With r2SCAN, we obtain for Cs3Na2Tl4Sn2 [Immm] a density of 6.08 g/cm³ and a cohesive energy of 2.00 eV/atom.
With r2SCAN+U, we obtain for Sc2SnO5 [Pnma] (nonmagnetic calculation) a density of 4.56 g/cm³.